compound, space group, case, theory, remark, result
HoSb2O4I, P4/mmm, -, MACE-MPA-0 (machine-learned potential), -, ΔHf -2.05 eV atom⁻¹
GeSe3, "P2_1/m, monoclinic", +1.6% biaxial strain in the (001) plane, r2SCAN+rVV10, -, maximum distance from Ge to its first-shell neighbors 3.163 Å
Y4Pd2ZnGa, "R-3m, rhombohedral", -, r²SCAN, -, cell volume per atom 22.1 Å³ per atom
C10H12N4O5Se, "P1, triclinic", -, rVV10, -, computed Eg (direct) 2.953 eV
Sn2ZrO4, P42/mbc, -, r²SCAN, doubtful, hole eff. mass (directional harmonic avg.) 1.619 m_e
Fe2CoNiB4, Amm2, -, PET-OMat-S (machine-learned potential), -, lowest zone-center optical phonon frequency (negative if imaginary) 180.2 1/cm
BaHgCu2P2, "P-3m1, trigonal", -, HSE03, -, computed bandgap energy 0.00 eV
Ca3Sb2P, P-62m, -, TM, -, ΔHf -0.97 eV atom⁻¹
NbCoCu4, "F-43m, cubic", -, GGA-PBEsol, -, density of states N(E) averaged over approximately EF ± 0.2 eV 0.426 states/eV per atom; Hill-averaged shear modulus GH 77.81 GPa; Young's modulus E in the Hill approximation 206.5 GPa; C11 322.6 GPa; C12 137.7 GPa; C44 69.32 GPa
Ba2CoPO6, "Fm-3m, cubic", no spin, TASK, -, density of states N(E) averaged over approximately EF ± 0.4 eV 0.592 states/eV per atom
Y2Pd3ZnSi4, "P-4m2, tetragonal", -, HSE, -, cell volume per atom 17.0 Å³ per atom
GaSc2N3, Cmcm, Cmcm order with 67% unlike pairs, HSE, -, computed Eg (direct) 2.641 eV
B2GaAl2N5, I-4m2, -, GGA-PBEsol, -, hole eff. mass (directional harmonic avg.) 1.035 m_e
KNa3I4, "Cmmm, orthorhombic", -, DFT-LDA, -, ΔHf -1.60 eV atom⁻¹
C4H6Cl10Si4, "P-1, triclinic", -, r2SCAN+rVV10, -, hole eff. mass (directional harmonic avg.) 2.042 m_e
Ni4Pd3In3, "P2/m, monoclinic", -, r²SCAN, -, avg. 1NN shell distance (Pd site) 2.779 Å
Nb3GaC2, "P6_3/mmc, hexagonal", -, GGA-PBEsol, -, ΔHf -0.65 eV atom⁻¹
CoNiAl4O8, "F-43m, cubic", -, GGA-PBEsol, not the ground state, bulk modulus B 205 GPa
Sc4AgCu2Zn, "R-3m, rhombohedral", -, r²SCAN, -, bulk modulus B 90 GPa
Pb3Ge2Sn, "I-4m2, tetragonal", -, HSE, -, computed bandgap energy 0.00 eV
Al9Y3N2, "P-3m1, trigonal", -, r2SCAN+D3(BJ), -, density of states N(E) averaged over approximately EF ± 0.4 eV 0.419 states/eV per atom
Y2BiSe, Fd-3m, -, SOGGA, -, density of states N(E) averaged over approximately EF ± 0.4 eV 0.397 states/eV per atom
antiperovskite FeCo3N, -, -1.2% uniaxial strain along [110], PET-OMat-S (machine-learned potential), -, cell volume per atom 10.4 Å³ per atom
In3GaAl2As6, Cm, +2.4% biaxial strain in the (001) plane, r²SCAN, -, hole eff. mass (directional harmonic avg.) 0.124 m_e; median of the energy distribution of optical transitions 3.974 eV; strain energy Es 10.18 meV atom⁻¹; ⟨σ∥⟩ (tension positive) 2.627 GPa